First-principles data

Calculations on tetragonal LaPd$_3$Ga$_4$ in P4/mmm, #123 with r2SCAN yield a mean La Bader volume of 22.4 Å³, a mean Pd Bader volume of 21.7 Å³ and a mean Ga Bader volume of 15.9 Å³. With r2SCAN, we obtain for SrIrGe3 in I4mm a mean Sr Bader volume of 18.0 Å³, a mean Ir Bader volume of 24.5 Å³ and a mean Ge Bader volume of 19.6 Å³. Calculations on tetragonal CaMnFeSi$_2$ in I-4m2, #119 with r2SCAN yield a mean Ca Bader volume of 12.7 Å³, a mean Mn Bader volume of 13.6 Å³, a mean Fe Bader volume of 14.5 Å³ and a mean Si Bader volume of 20.5 Å³. With r2SCAN+rVV10, we obtain for TaWS4 in Cmm2 a mean Ta Bader volume of 12.0 Å³, a mean W Bader volume of 13.3 Å³ and a mean S Bader volume of 22.1 Å³. With r2SCAN, we obtain for monoclinic CoSbP in P2$_1$/c, #14 a mean Co Bader volume of 11.4 Å³, a mean Sb Bader volume of 20.6 Å³ and a mean P Bader volume of 16.9 Å³. Calculations on tetragonal ScZr$_3$Rh$_{12}$ in P4/mmm, #123 with r2SCAN yield a mean Sc Bader volume of 9.3 Å³, a mean Zr Bader volume of 11.7 Å³ and a mean Rh Bader volume of 16.4 Å³. With r2SCAN, we obtain for Sc7Sn in Fm-3m a mean Sc Bader volume of 19.7 Å³ and a mean Sn Bader volume of 42.5 Å³. With r2SCAN+rVV10, we obtain for orthorhombic Cs$_2$SrCl$_4$ in Pbam, #55 a mean Cs Bader volume of 37.7 Å³, a mean Sr Bader volume of 19.3 Å³ and a mean Cl Bader volume of 37.4 Å³. Calculations on Ba2BiPdO6 in C2/m with r2SCAN yield a mean Ba Bader volume of 23.2 Å³, a mean Bi Bader volume of 13.3 Å³, a mean Pd Bader volume of 16.8 Å³ and a mean O Bader volume of 14.2 Å³. Calculations on monoclinic Pd$_6$Ag$_3$Ga in P2$_1$/m, #11 with r2SCAN yield a mean Pd Bader volume of 16.1 Å³, a mean Ag Bader volume of 15.8 Å³ and a mean Ga Bader volume of 11.2 Å³. Calculations on rhombohedral La$_3$Ni$_2$Zn$_7$ in R-3m, #166 with r2SCAN yield a mean La Bader volume of 23.2 Å³, a mean Ni Bader volume of 15.1 Å³ and a mean Zn Bader volume of 17.5 Å³. With r2SCAN, we obtain for Ta2InB in P63/mmc a mean Ta Bader volume of 15.0 Å³, a mean In Bader volume of 22.9 Å³ and a mean B Bader volume of 11.9 Å³.